C7H6ClNO4S [P-1], -1.5% uniaxial strain parallel to [001]; r²SCAN+D3(BJ); calculated band gap: 2.93 eV
CdLaCsCl6 [P312]; HSE06; calculated band gap: 5.55 eV
Cu4AsN7 [R3]; HSE06; calculated band gap: 0.00 eV
InCd2AuS4 [I-42m]; LMBJ; calculated band gap: 1.21 eV